* Au2S3Si (space group Cc): PET-MAD-S 1.6 (machine-learned potential) V/N 22.0 Å3/atom
* AuNbTa (space group P4/nmm): PET-MAD-S 1.6 (machine-learned potential) heat of formation -0.13 eV atom⁻¹
* K2NaNbSe4 (space group I-42m): HISS computed energy band gap 2.72 eV
* MoNbP3Ta (space group R3): LDA computed energy band gap 0.00 eV
* carbon diselenide (space group R-3c): PET-OMAD-S+D3(BJ) (machine-learned potential) (remark: without LO-TO splitting) highest phonon wavenumber at q = 0 (without LO–TO splitting) 1320 1/cm
* In3Al2GaSb6 (space group P31m): HSE06 computed energy band gap 0.76 eV
* titanium diselenide (space group Pbcn), biaxially strained by -2.4% in the (001) plane, cell otherwise fixed: PET-OMAD-S (machine-learned potential) wavenumber of the lowest-lying optical phonon at the Brillouin zone centre (negative if imaginary) 68.30 1/cm
* CoRh4Ti5 (space group P4/mmm): PBEsol wavenumber of the lowest-lying optical phonon at the Brillouin zone centre (negative if imaginary) 54.22 1/cm